Calculated properties

[r²SCAN] SrNb2O6 (strontium metaniobate) (Pmm2): formation energy = -3.09 eV per atom